At the r2SCAN meta-GGA level, Be on Si's site at the C core of the Lomer edge dislocation in SiC (F-43m) (Burgers vector 1/2⟨110⟩, line along ⟨110⟩, glide plane (001), core structure: 5/7 ring, one defect per 12.3 Å of line) (remark: the crystal between the cell's cores is strongly sheared) shows a distance from Be to its nearest atom (at the core, charge 0) of 1.68 Å, a Löwdin charge of Be (at the core, charge 0) of 1.51 e, a distance of its best site from the core's centre (charge 0) of 2.1 Å and an excess Voronoi volume of its best site in the clean core (charge 0) of -6.4 %.